clean Ir(111) surface, surface Ir atom (bonded to 9 Ir, and to C of the adsorbate; 0.1 Å above the adsorbate-free surface's top heavy atom) beside the adsorbed product of the step InMe3 → InMe2* + Me*, at a coverage of 0.98/nm² | PBEsol ΔSCF on r2SCAN+rVV10 geometries (remark: its lab check passed, but had no case like this; the product may have lower forms) | core-level Ir 4f7/2 binding energy (from the Fermi level, calibrated to one measured line) 60.49 eV | core-level Ir 4f7/2 binding-energy shift (relative to the substrate's own line) -0.31 eV